DFT results

low-density a-InGaZnO4 (ρ = 5.53 g/cm³), Zn atom (bonded to 4 O; 3.88 Å from the defect) at interstitial H (charge +1; as a hydroxyl; nearest metals In at 2.6 Å, In at 2.7 Å, Zn at 2.8 Å, Zn at 3.0 Å and In at 3.1 Å)
functional: LAK on r2SCAN geometries
remark: such values missed their lab check; a learned potential made the glass
nuclear quadrupole coupling constant C_Q of ⁶⁷Zn: 22.7 MHz